{"formula": "hexagonal Ti2Sn", "sg": "P6_3/mmc", "xc": "BEEF-vdW", "electronic density of states near the Fermi level (within about 0.4 eV) [states/eV per atom]": 0.938}
{"formula": "(110)-oriented tetragonal Hf3Au5 surface", "sg": "P4/mmm", "case": "7.4 Å thick film", "xc": "LDA", "calculated VBM–CBM gap [eV]": 0.00}
{"formula": "LuRhSn", "sg": "P-62m", "case": "(10-10) surface, 19.5 Å film", "xc": "HSE12s", "work function [eV]": 3.86}
{"formula": "(110)-oriented cubic KHgTlTe surface", "sg": "F-43m", "case": "11.3 Å thick film", "xc": "HSE06", "remark": "doubtful: the cells may differ in a second way, such as a distortion that only some of them made, so their differences needn't come from the stated change", "calculated direct band gap [eV]": 1.769}
{"formula": "(110)-oriented tetragonal Pd3AuZn4 surface", "sg": "P4/mmm", "case": "10.2 Å thick film", "xc": "r2SCAN", "surface formation energy [J m-2]": 1.31}
{"formula": "B-tantala", "case": "molybdenum substitutional on tantalum (Mo_Ta), dopant: Mo, 25%", "xc": "LDA", "cell spin magnetic moment [μB]": 1, "maximum site-projected spin moment [μB]": 0.656}
{"formula": "tetragonal SrCa2Cu2", "sg": "P4/mbm", "case": "potassium substitutional on strontium (K_Sr), 1 of 6 replaced", "xc": "PET-OMat-S (machine-learned potential)", "energy of substitution [eV]": 0.73}
{"formula": "Sn9Ge3Si8", "sg": "C2", "xc": "LDA", "remark": "doubtful: it includes the strain energy of another functional's geometry", "formation energy referenced to the Imm2 phases of Ge3Si2 and Sn3Si2 [meV atom⁻¹]": 7.363}
{"formula": "monoclinic In5Ga2P3Sb4", "sg": "Cm", "case": "neutral gallium monovacancy (V_Ga) (site 2 of 2), vs. pure elements, 42 atoms/cell", "xc": "mBEEF", "remark": "doubtful: it includes the strain energy of another functional's geometry", "ΔEf [eV]": 1.87}
{"formula": "(001)-oriented orthorhombic Al2GeO5 surface", "sg": "Cmcm", "case": "9.4 Å thick film", "xc": "SCAN", "valence band maximum below the vacuum level [eV]": 8.55}
{"formula": "MgZn2S2Se", "sg": "Cm", "case": "neutral S-on-Se antisite, 36-atom cell", "xc": "LDA+U", "calculated widest band gap in the vicinity of the Fermi level [eV]": 2.117, "calculated E_LUMO − E_HOMO [eV]": 2.117}
{"formula": "(100)-oriented tetragonal Nb6WPd surface", "sg": "I4/mmm", "case": "11.4 Å thick film", "xc": "PBEsol", "surface formation energy [J m-2]": 2.51}
{"formula": "trigonal ScFe8Al3", "sg": "P3m1", "xc": "PBEsol", "electronic density of states near the Fermi level (within about 0.4 eV) [states/eV per atom]": 1.081, "spin polarization P close to the Fermi level [%]": -1.09, "maximum site-projected spin moment [μB]": 1.237}
{"formula": "monoclinic RbCuTe3", "sg": "C2/c", "case": "palladium substitutional on copper (Pd_Cu), 1 of 6 replaced", "xc": "r2SCAN", "energy of substitution [eV]": -0.48}
{"formula": "monoclinic AgNCO", "sg": "P2_1/m", "case": "arsenic substitutional on silver (As_Ag), 1 of 8 replaced", "xc": "r2SCAN", "cell spin magnetic moment [μB]": 2, "maximum site-projected spin moment [μB]": 0.612}
{"formula": "IrPd7", "sg": "Fm-3m", "xc": "r2SCAN", "electronic density of states near the Fermi level (within about 0.4 eV) [states/eV per atom]": 1.578}
{"formula": "orthorhombic Zr2PdPtGe2", "sg": "Pmc2_1", "xc": "r2SCAN", "crystal density [g/cm3]": 10.17, "average nearest-neighbor distance [Å]": 2.621, "a [Å]": 3.976, "b [Å]": 7.714, "c [Å]": 6.699, "average nearest-neighbor distance around Pt (CN = 12) [Å]": 2.884}
{"formula": "(10-10)-oriented trigonal BaMnP2S8 surface", "sg": "P-3", "case": "10.0 Å thick film", "xc": "HSE06", "electron affinity (EA) [eV]": 5.08}
{"formula": "monoclinic Sb4SSe3Te2", "sg": "Cm", "case": "neutral selenium monovacancy (V_Se) (site 3 of 3), 30-atom supercell", "xc": "r2SCAN+D3(BJ)", "calculated E_LUMO − E_HOMO [eV]": 0.168}
{"formula": "tetragonal MgAgBi", "sg": "P4/nmm", "case": "selenium substitutional on bismuth (Se_Bi), 1 of 8 replaced", "xc": "MS0", "electronic density of states near the Fermi level (within about 0.4 eV) [states/eV per atom]": 0.266}
{"formula": "PbCdSnTe3", "sg": "Imm2", "case": "(010) surface, 12.6 Å film", "xc": "PBEsol", "electronic density of states near the Fermi level (within about 0.2 eV) [states/eV per atom]": 0.076}
{"formula": "tetragonal Zr3GeO8", "sg": "I-42m", "case": "ruthenium substitutional on germanium (Ru_Ge), 1 of 4 replaced", "xc": "PBEsol", "energy of substitution [eV]": 4.20}
{"formula": "(11-20)-oriented rhombohedral ordered Ag3In0.5Al0.5 surface", "sg": "R-3", "case": "11.5 Å thick film", "xc": "optB86b-vdW", "work function [eV]": 4.33}
{"formula": "trigonal In4Ga4S3Se5", "sg": "P3m1", "case": "neutral gallium self-interstitial (Ga_i), vs. pure elements, 48 atoms/cell", "xc": "rVV10", "ΔEf [eV]": 1.21}